Computed values

At the r2SCAN+rVV10 level, Hg2AuAlTe4 (I-42m) shows a density of 7.35 g/cm³ and a cohesive energy of 2.61 eV/atom.
According to HSE, Ta2Ru4ZnSn (R-3m) has a formation energy of -0.7 eV per atom.